{"formula": "tetragonal zircon BiVO₄", "case": "-1.6% equibiaxial strain in (100)", "xc": "PBEsol", "mean electron mass [electron masses]": 1.25}
{"formula": "ordered Cu₃VS₂Te₀.₅Se₁.₅", "sg": "Cm", "case": "+1% equibiaxial strain in (001), other strain components zero", "xc": "r2SCAN", "remark": "doubtful", "mean electron mass [electron masses]": 1.62}
{"formula": "LiNbO3-type MgTiO₃", "sg": "R3c", "case": "[1-100] axis strained uniaxially by +2.25%", "xc": "LDA", "remark": "doubtful", "mean electron mass [electron masses]": 1.90}
{"formula": "Sr2MgH6", "sg": "P-3m1", "case": "-1% uniaxial strain along [11-20]", "xc": "HSE06", "remark": "doubtful", "mean electron mass [electron masses]": 0.40}
{"formula": "Cs₂ZrBr₅Cl", "sg": "I4mm", "xc": "r2SCAN", "remark": "doubtful", "mean electron mass [electron masses]": 1.75}
{"formula": "BeZn₃S₄", "sg": "P-43m", "xc": "HSEsol", "mean electron mass [electron masses]": 0.26}
{"formula": "Ge₃Bi₂Te₆", "sg": "R-3m", "xc": "LDA", "mean electron mass [electron masses]": 0.10}
{"formula": "SrCaBi4O8", "sg": "Cm", "xc": "TASK", "mean electron mass [electron masses]": 0.47}
{"formula": "C2H4O2SSe", "sg": "Pc", "case": "at 3 GPa", "xc": "r2SCAN+D3(BJ)", "mean electron mass [electron masses]": 0.87}
{"formula": "KSbF₆", "sg": "Fm-3m", "case": "[001] axis strained uniaxially by +1.5%", "xc": "LDA", "mean electron mass [electron masses]": 0.92}
{"formula": "C₄H₃N₃", "sg": "Pc", "case": "[001] axis strained uniaxially by +3%", "xc": "r2SCAN+D3(BJ)-ATM", "remark": "doubtful", "mean electron mass [electron masses]": 3.46}
{"formula": "C₈H₄Cr₂Se₈P₂", "sg": "Cmce", "xc": "LDA+U", "mean electron mass [electron masses]": 1.05}
{"formula": "CsTlSnF6", "sg": "P312", "xc": "PBEsol+D3(BJ)", "remark": "doubtful: it relaxed to a cell whose proportions differ from the given one's by over 8%", "mean electron mass [electron masses]": 2.22}
{"formula": "Be₄ZnTe₅", "sg": "I-4m2", "xc": "PBEsol", "mean electron mass [electron masses]": 0.38}
{"formula": "CSe2", "sg": "Pbcn", "xc": "r2SCAN+D3(BJ)", "remark": "doubtful", "mean electron mass [electron masses]": 1.11}
{"formula": "orthorhombic PbCl₂", "case": "applied [010]–[100] shear of +0.75%", "xc": "r2SCAN", "mean electron mass [electron masses]": 0.85}
{"formula": "MnPb₄S₂Te₃", "sg": "I4mm", "xc": "r2SCAN", "mean electron mass [electron masses]": 0.38}
{"formula": "LaTlSe₂", "sg": "R-3m", "xc": "r2SCAN", "mean electron mass [electron masses]": 1.25}
{"formula": "C6N6O3", "sg": "P21", "case": "+1.5% biaxial strain in the (001) plane", "xc": "r2SCAN+rVV10", "remark": "doubtful: the cell may not be fully relaxed", "mean electron mass [electron masses]": 2.54}
{"formula": "SiIBr₂", "sg": "C2/m", "xc": "rev-vdW-DF2", "mean electron mass [electron masses]": 0.98}
{"formula": "C₅H₉NO₃S", "sg": "P1", "xc": "r2SCAN+D3(BJ)", "mean electron mass [electron masses]": 3.24}
{"formula": "C8H6N2O2Se4", "sg": "P-1", "case": "-0.8% biaxial strain in the (100) plane", "xc": "LDA", "remark": "doubtful", "mean electron mass [electron masses]": 0.59}
{"formula": "ordered Si₀.₅Sn₀.₅", "sg": "P3m1", "xc": "GLLB-SC", "mean electron mass [electron masses]": 0.14}
{"formula": "LaLuSc2Se6", "sg": "P3m1", "case": "-4.5% uniaxial strain along [1-100]", "xc": "PBEsol", "remark": "doubtful", "mean electron mass [electron masses]": 0.62}
{"formula": "Mo2S2SeTe", "sg": "P3m1", "xc": "LDA (VWN)", "remark": "doubtful", "mean electron mass [electron masses]": 0.59}
{"formula": "In₂O₃", "sg": "C2/m", "case": "at 10 GPa", "experiment": "In2O3 (Ia-3) at ambient pressure: electron mass = 0.3 m_e (crystalline)", "xc": "SCAN+rVV10", "mean electron mass [electron masses]": 0.17}
{"formula": "LaAu₂InO₄", "sg": "C2/m", "xc": "optPBE-vdW", "mean electron mass [electron masses]": 0.43}
{"formula": "CsAcTe2", "sg": "P63/mmc", "xc": "r2SCAN+rVV10", "mean electron mass [electron masses]": 0.49}
{"formula": "BeMnSe2", "sg": "I-42d", "xc": "HLE17", "remark": "doubtful", "mean electron mass [electron masses]": 3.14}
{"formula": "MgSn₅O₆", "sg": "P4mm", "case": "+1% equibiaxial strain in (001)", "xc": "r2SCAN", "mean electron mass [electron masses]": 0.37}
{"formula": "Li3N", "sg": "P6/mmm", "xc": "PBEsol", "remark": "doubtful", "mean electron mass [electron masses]": 0.31}
{"formula": "C₄H₉NO₂Se", "sg": "P-1", "case": "[010] axis strained uniaxially by +0.5%", "xc": "rVV10", "remark": "doubtful", "mean electron mass [electron masses]": 2.15}